orthorhombic YGaCu2O4 [No. 44] / PBEsol / conduction-band effective mass 0.66 m_0